We ran PBE on NbWCN (P3m1) and found that its N(E) within ~0.2 eV of EF is 0.139 states/eV per atom.
When TiNbCN (R3m) is calculated with r²SCAN, the N(E) within ~0.2 eV of EF is 0.340 states/eV per atom and the mean carrier speed at the Fermi energy is 6.410 10⁵ m/s.
When Ni4GeSi3 (Pm) ([010] axis strained by +2%, remaining dimensions unchanged) is calculated with PBEsol, the N(E) within ~0.2 eV of EF is 0.271 states/eV per atom, the E(ε) − E(0) is 3.711 meV/atom and the uniaxial stress (tension positive) is 4.912 GPa.
When CaTl2Si2 (P4mm) (-1% biaxial strain in the (110) plane) is calculated with PBE (remark: doubtful), the N(E) within ~0.2 eV of EF is 0.278 states/eV per atom.